Calculated properties

Crystal & System & Functional & Remark & Shortest intracluster Cu–Cu distance [Å] & min. distance to a surface oxygen atom [Å] & Cluster charge by Bader (QTAIM) partitioning [e] & net Hirshfeld spin moment of the cluster [Bohr magnetons] & Cluster adhesion energy referenced to the unrelaxed gas-phase cluster in its supported shape (positive means bound) [eV] \\
\hline
a 4-atom Cu cluster on TiN(111), with a full layer of O in the places of the next N & lowest flat-lying form & r2SCAN+rVV10 & an idealized termination & 2.34 & 1.88 & 1.37 & 0.0 & 3.35 \\